DFT results

With HSE06, we obtain for Cu2Al2TeS3 (C2, No. 5) a HSE06 BTE lattice thermal conductivity κL in the best-conducting direction at 300 K of 4.99 W m-1 K-1.

Calculations on a (110)-oriented surface of Ce3Ga (Pm-3m, No. 221) with r2SCAN yield a surface energy γ of 1.15 J/m².

Calculations on ZnInAsTe (R3m, No. 160) with r2SCAN yield a density of 5.56 g/cc, a formation energy ΔEcp relative to the most competing phases of 10 meV/atom and a cohesive energy (E_coh) of 2.72 eV per atom.

With r²SCAN+rVV10, we obtain for Mg4HgS5 (R3m) a B0 of 61 GPa.